Simulation summary

Within r2SCAN+rVV10, AcTeF [P63/mmc] is found to have a volume of 26.2 Å³ per atom.